Computed values

According to r2SCAN meta-GGA, calcium platinum germanide (Ca2Pt2Ge3) [No. 63] has a ħω_p (intraband, unscreened) of 3.11 eV, a smallest principal Drude plasma energy ħω_p of 2.51 eV, an energy of the lowest plasmon mode of 14.26 eV, a solar absorptivity of the opaque material of 53 %, a luminous transmittance T_lum for a 10 nm thin film of 26 % and a spectral width of the hyperbolic regime of 0.00 eV. According to r²SCAN+rVV10, PdSe4Te2 [No. 65] has a ħω_p (intraband, unscreened) of 4.85 eV, a smallest principal Drude plasma energy ħω_p of 4.53 eV, an energy of the lowest plasmon mode of 18.38 eV, a plasmonic quality factor −ε_1/ε_2 at 633 nm of 1.3, a solar absorptivity of the opaque material of 22 % and a luminous transmittance T_lum for a 10 nm thin film of 27 %. At the r2SCAN meta-GGA level, Sr2NiSn8 [P4/mmm] shows a ħω_p (intraband, unscreened) of 4.11 eV, a smallest principal Drude plasma energy ħω_p of 4.03 eV, an energy of the lowest plasmon mode of 13.15 eV, a plasmonic quality factor −ε_1/ε_2 at 633 nm of 0.98, a solar absorptivity of the opaque material of 23 % and a luminous transmittance T_lum for a 10 nm thin film of 19 %. According to r2SCAN meta-GGA, CaRhGa [Pnma] has a ħω_p (intraband, unscreened) of 3.62 eV, a smallest principal Drude plasma energy ħω_p of 2.36 eV, an energy of the lowest plasmon mode of 12.25 eV, a plasmonic quality factor −ε_1/ε_2 at 633 nm of 0.26, a solar absorptivity of the opaque material of 41 % and a luminous transmittance T_lum for a 10 nm thin film of 31 %. According to r2SCAN meta-GGA, ScPd4Ga2Al intermetallic [No. 166] has a ħω_p (intraband, unscreened) of 5.91 eV, a smallest principal Drude plasma energy ħω_p of 5.41 eV, an energy of the lowest plasmon mode of 14.11 eV, a plasmonic quality factor −ε_1/ε_2 at 633 nm of 0.15, a solar absorptivity of the opaque material of 38 % and a luminous transmittance T_lum for a 10 nm thin film of 35 %. At the r2SCAN meta-GGA level, Pd8In2Te [P4/mmm] shows a ħω_p (intraband, unscreened) of 3.12 eV, a smallest principal Drude plasma energy ħω_p of 3.04 eV, a plasmonic quality factor −ε_1/ε_2 at 633 nm of 0.66, a solar absorptivity of the opaque material of 33 %, a luminous transmittance T_lum for a 10 nm thin film of 24 % and a spectral width of the hyperbolic regime of 0.00 eV. At the r2SCAN meta-GGA level, Rh2TiAl [Fm-3m] shows a ħω_p (intraband, unscreened) of 3.56 eV, an energy of the lowest plasmon mode of 17.06 eV, a solar absorptivity of the opaque material of 52 %, a luminous transmittance T_lum for a 10 nm thin film of 28 % and a mean imaginary part of the interband dielectric function from 800 to 2500 nm of 23. At the r2SCAN meta-GGA level, Co2Rh3 intermetallic [No. 12] shows a ħω_p (intraband, unscreened) of 5.38 eV, a smallest principal Drude plasma energy ħω_p of 4.59 eV, an energy of the lowest plasmon mode of 22.47 eV, a plasmonic quality factor −ε_1/ε_2 at 633 nm of 0.73, a solar absorptivity of the opaque material of 24 % and a luminous transmittance T_lum for a 10 nm thin film of 14 %. At the r2SCAN meta-GGA level, ruthenium rhodium boride (RuRh5B4) [No. 12] shows a ħω_p (intraband, unscreened) of 4.72 eV, a smallest principal Drude plasma energy ħω_p of 3.99 eV, a plasmonic quality factor −ε_1/ε_2 at 633 nm of 0.29, a solar absorptivity of the opaque material of 38 %, a luminous transmittance T_lum for a 10 nm thin film of 28 % and a spectral width of the hyperbolic regime of 0.00 eV. According to r²SCAN+rVV10, La8P3STe4 [No. 166] has a ħω_p (intraband, unscreened) of 2.93 eV, a smallest principal Drude plasma energy ħω_p of 2.21 eV, an energy of the lowest plasmon mode of 1.61 eV, an extent of the optically clear region above the plasmon energy of 0.00 eV, a solar absorptivity of the opaque material of 61 % and a luminous transmittance T_lum for a 10 nm thin film of 69 %. According to r2SCAN meta-GGA, Y2Pt3InGa4 intermetallic [No. 115] has a ħω_p (intraband, unscreened) of 4.97 eV, a smallest principal Drude plasma energy ħω_p of 3.00 eV, an energy of the lowest plasmon mode of 14.53 eV, a plasmonic quality factor −ε_1/ε_2 at 633 nm of 0.26, a solar absorptivity of the opaque material of 39 % and a luminous transmittance T_lum for a 10 nm thin film of 34 %. At the r2SCAN meta-GGA level, B3C2La2 [No. 65] shows a ħω_p (intraband, unscreened) of 4.26 eV, a smallest principal Drude plasma energy ħω_p of 3.67 eV, an energy of the lowest plasmon mode of 13.34 eV, a solar absorptivity of the opaque material of 53 %, a luminous transmittance T_lum for a 10 nm thin film of 39 % and a spectral width of the hyperbolic regime of 0.00 eV. According to r2SCAN meta-GGA, Heusler FeRu2Sn has a ħω_p (intraband, unscreened) of 4.82 eV, an energy of the lowest plasmon mode of 9.03 eV, a solar absorptivity of the opaque material of 45 %, a luminous transmittance T_lum for a 10 nm thin film of 14 % and a mean imaginary part of the interband dielectric function from 800 to 2500 nm of 14. According to r2SCAN meta-GGA, CaMg2Pd2Sn2 intermetallic [No. 166] has a ħω_p (intraband, unscreened) of 4.72 eV, a smallest principal Drude plasma energy ħω_p of 2.78 eV, an energy of the lowest plasmon mode of 13.40 eV, a plasmonic quality factor −ε_1/ε_2 at 633 nm of 1.1, a solar absorptivity of the opaque material of 38 % and a luminous transmittance T_lum for a 10 nm thin film of 60 %. According to r2SCAN meta-GGA, Sc5NbZn4 intermetallic [No. 123] has a ħω_p (intraband, unscreened) of 3.87 eV, a smallest principal Drude plasma energy ħω_p of 3.01 eV, an energy of the lowest plasmon mode of 14.08 eV, a solar absorptivity of the opaque material of 46 %, a luminous transmittance T_lum for a 10 nm thin film of 28 % and a spectral width of the hyperbolic regime of 0.00 eV. At the r2SCAN meta-GGA level, rhodium copper antimonide (Rh2CuSb) [No. 139] shows a ħω_p (intraband, unscreened) of 5.98 eV, a smallest principal Drude plasma energy ħω_p of 5.17 eV, an energy of the lowest plasmon mode of 18.24 eV, a plasmonic quality factor −ε_1/ε_2 at 633 nm of 0.09, a solar absorptivity of the opaque material of 42 % and a luminous transmittance T_lum for a 10 nm thin film of 28 %. According to r2SCAN meta-GGA, RhPtCu intermetallic [No. 156] has a ħω_p (intraband, unscreened) of 6.14 eV, a smallest principal Drude plasma energy ħω_p of 3.46 eV, a plasmonic quality factor −ε_1/ε_2 at 633 nm of 0.80, a solar absorptivity of the opaque material of 24 %, a luminous transmittance T_lum for a 10 nm thin film of 18 % and a spectral width of the hyperbolic regime of 0.00 eV. At the r2SCAN meta-GGA level, Mg3Pd2AuGa3 intermetallic [No. 189] shows a ħω_p (intraband, unscreened) of 5.41 eV, a smallest principal Drude plasma energy ħω_p of 4.94 eV, an energy of the lowest plasmon mode of 14.06 eV, a plasmonic quality factor −ε_1/ε_2 at 633 nm of 1.3, a solar absorptivity of the opaque material of 28 % and a luminous transmittance T_lum for a 10 nm thin film of 30 %. According to r2SCAN meta-GGA, BaAuGe2 [Cmcm] has a ħω_p (intraband, unscreened) of 4.00 eV, a smallest principal Drude plasma energy ħω_p of 2.18 eV, an energy of the lowest plasmon mode of 11.75 eV, a solar absorptivity of the opaque material of 45 %, a luminous transmittance T_lum for a 10 nm thin film of 34 % and a spectral width of the hyperbolic regime of 0.00 eV. According to r2SCAN meta-GGA, BaPt3Ga5 intermetallic [No. 63] has a ħω_p (intraband, unscreened) of 4.35 eV, a smallest principal Drude plasma energy ħω_p of 2.54 eV, an energy of the lowest plasmon mode of 12.90 eV, a plasmonic quality factor −ε_1/ε_2 at 633 nm of 0.56, a solar absorptivity of the opaque material of 37 % and a luminous transmittance T_lum for a 10 nm thin film of 36 %. According to r2SCAN meta-GGA, TaH [Cccm] has a ħω_p (intraband, unscreened) of 5.83 eV, a smallest principal Drude plasma energy ħω_p of 5.28 eV, an energy of the lowest plasmon mode of 22.47 eV, a plasmonic quality factor −ε_1/ε_2 at 633 nm of 0.04, a solar absorptivity of the opaque material of 40 % and a luminous transmittance T_lum for a 10 nm thin film of 25 %. According to r²SCAN+rVV10, niobium triselenide [No. 11] has a ħω_p (intraband, unscreened) of 1.75 eV, a smallest principal Drude plasma energy ħω_p of 0.48 eV, an energy of the lowest plasmon mode of 21.17 eV, a solar absorptivity of the opaque material of 60 %, a luminous transmittance T_lum for a 10 nm thin film of 33 % and a spectral width of the hyperbolic regime of 0.18 eV. In the lab, it shows a plasma energy of 1.15 eV (along chain direction). According to r2SCAN meta-GGA, lanthanum iron boride (LaFe4B) [No. 191] has a ħω_p (intraband, unscreened) of 2.96 eV, a smallest principal Drude plasma energy ħω_p of 2.55 eV, an energy of the lowest plasmon mode of 9.01 eV, a solar absorptivity of the opaque material of 42 %, a luminous transmittance T_lum for a 10 nm thin film of 20 % and a spectral width of the hyperbolic regime of 0.00 eV. According to r2SCAN meta-GGA, BaSrAgSn [F-43m] has a ħω_p (intraband, unscreened) of 3.38 eV, an energy of the lowest plasmon mode of 10.00 eV, a solar absorptivity of the opaque material of 52 %, a luminous transmittance T_lum for a 10 nm thin film of 28 % and a mean imaginary part of the interband dielectric function from 800 to 2500 nm of 10. At the r2SCAN meta-GGA level, MgCuAgAu intermetallic [No. 216] shows a ħω_p (intraband, unscreened) of 8.58 eV, a plasmonic quality factor −ε_1/ε_2 at 633 nm of 7.2, a solar absorptivity of the opaque material of 15 %, a luminous transmittance T_lum for a 10 nm thin film of 57 % and a mean imaginary part of the interband dielectric function from 800 to 2500 nm of 25. At the r2SCAN meta-GGA level, BiCZr3 [No. 63] shows a ħω_p (intraband, unscreened) of 3.16 eV, a smallest principal Drude plasma energy ħω_p of 2.54 eV, an energy of the lowest plasmon mode of 17.60 eV, a solar absorptivity of the opaque material of 49 %, a luminous transmittance T_lum for a 10 nm thin film of 33 % and a spectral width of the hyperbolic regime of 0.00 eV. According to r2SCAN meta-GGA, CoNi2Rh intermetallic [No. 119] has a ħω_p (intraband, unscreened) of 6.04 eV, a plasmonic quality factor −ε_1/ε_2 at 633 nm of 0.41, a solar absorptivity of the opaque material of 29 %, a luminous transmittance T_lum for a 10 nm thin film of 14 %, a spectral width of the hyperbolic regime of 0.00 eV and a mean imaginary part of the interband dielectric function from 800 to 2500 nm of 43. According to r2SCAN meta-GGA, Ba3GaO9Sb2 [No. 164] has a ħω_p (intraband, unscreened) of 2.90 eV, a smallest principal Drude plasma energy ħω_p of 1.85 eV, an energy of the lowest plasmon mode of 1.55 eV, an onset of interband transitions of 4.55 eV, an extent of the optically clear region above the plasmon energy of 3.01 eV and a solar absorptivity of the opaque material of 68 %. According to r2SCAN meta-GGA, Zr2Ti3Ir intermetallic [No. 194] has a ħω_p (intraband, unscreened) of 2.43 eV, an energy of the lowest plasmon mode of 17.52 eV, a plasmonic quality factor −ε_1/ε_2 at 633 nm of 0.39, a solar absorptivity of the opaque material of 38 %, a luminous transmittance T_lum for a 10 nm thin film of 25 % and a spectral width of the hyperbolic regime of 0.00 eV. At the r2SCAN meta-GGA level, scandium tantalum tungsten carbide (Sc3Ta2WC6) [No. 12] shows a ħω_p (intraband, unscreened) of 4.42 eV, a smallest principal Drude plasma energy ħω_p of 4.32 eV, an energy of the lowest plasmon mode of 21.99 eV, a solar absorptivity of the opaque material of 52 %, a luminous transmittance T_lum for a 10 nm thin film of 29 % and a spectral width of the hyperbolic regime of 0.00 eV. According to r2SCAN meta-GGA, Sr3LaPd8 intermetallic [No. 160] has a ħω_p (intraband, unscreened) of 3.04 eV, a smallest principal Drude plasma energy ħω_p of 2.96 eV, an energy of the lowest plasmon mode of 8.14 eV, a plasmonic quality factor −ε_1/ε_2 at 633 nm of 0.16, a solar absorptivity of the opaque material of 46 % and a luminous transmittance T_lum for a 10 nm thin film of 28 %. According to r2SCAN meta-GGA, calcium nickel phosphide (Ca2NiP) [No. 38] has a ħω_p (intraband, unscreened) of 2.61 eV, a smallest principal Drude plasma energy ħω_p of 2.14 eV, an energy of the lowest plasmon mode of 13.10 eV, a solar absorptivity of the opaque material of 58 %, a luminous transmittance T_lum for a 10 nm thin film of 39 % and a spectral width of the hyperbolic regime of 0.00 eV.